compound	symmetry	system	functional	remark	result
H2 as a molecular interstitial in an amorphous oxide with cation composition In:Ga = 1:2	-	site-averaged next to voids, Fermi level at E_c, reference state: gaseous H2	DD-PBE0	a learned potential made the glass; not checked against measurements	formation energy (charge 0, where H2 stays whole) 0.33 eV
HfNi3	R-3m	r2SCAN-relaxed structure	r²SCAN+SOC + Boltzmann transport with a constant mean free path	not checked against measurements	transverse orbital magnetoresistance Δρ/ρ (averaged over three axes, with field times mean free path at 100 T nm) 1.0 %; transverse orbital magnetoresistance Δρ/ρ (averaged over three axes, with field times mean free path at 1000 T nm) 41 %; longitudinal orbital magnetoresistance Δρ/ρ (averaged over three axes, with field times mean free path at 100 T nm) 0.41 %; longitudinal orbital magnetoresistance Δρ/ρ (averaged over three axes, with field times mean free path at 1000 T nm) 12 %